Computed values

| formula | space group | functional | mean Bader charge (Sr) [e] | mean Bader charge (Fe) [e] | mean Bader charge (Sb) [e] | mean Bader charge (O) [e] |
|---|---|---|---|---|---|---|
| Sr2FeSbO6 | P-1 | r2SCAN+U | 1.63 | 1.97 | 3.05 | -1.38 |